We ran BEEF-vdW on a thin film exposing the (11-20) face of Sr2AsI (film thickness ~9 Å, plane indexed on the ordered lattice) and found that its ionization energy is 3.74 eV. We ran DFT-r2SCAN on the (100) BaMgBiH surface [P4/nmm, tetragonal] (9.4 Å slab) and found that its ionization energy is 3.42 eV. We ran r²SCAN+rVV10 on the (100) Sr2MnO3F surface [P4/nmm, tetragonal] (7.6 Å slab) (remark: not the ground state) and found that its ionization energy is 3.83 eV. When the (11-20) CoAs2O6 surface [P-31m, trigonal] (7.2 Å slab) is calculated with DFT-r2SCAN (remark: not the ground state), the ionization energy is 6.68 eV.